Calculated properties

CH3C(CH)C(CH3)CHO* + O* -> CH3C(C)C(CH3)CHO* + OH* on Ru (10-15) | r²SCAN+rVV10//rev-vdW-DF2 (remark: not checked against measurements) | energy change of the surface reaction, each species adsorbed on its own: -0.30 eV
(101)-oriented α-cristobalite SiO2 with single ≡Si–OH groups at a surface concentration of 4.9 nm⁻², reaction aniline → NHPh* + H* (by N-H scission, opening one of the surface's Si-O bonds), A = 1.63 nm² per cell | rev-vdW-DF2//r²SCAN+rVV10 (remark: not checked against measurements) | ΔE, separated reactants → adsorbed products: 0.79 eV
surface reaction MoO(OH)Br2_ads → MoOBr2_ads + OH_ads over Mo(111) | rev-vdW-DF2 (remark: this method puts whole depositions too far uphill) | energy change of the surface reaction, each species adsorbed on its own: -0.27 eV
the reaction CH2CHC(O)CHCHC* + O* → CH2CHC(O)CHCC* + OH* on Rh(211) | optB88-vdW//rev-vdW-DF2 (remark: not checked against measurements) | energy change of the surface reaction, each species adsorbed on its own: 0.12 eV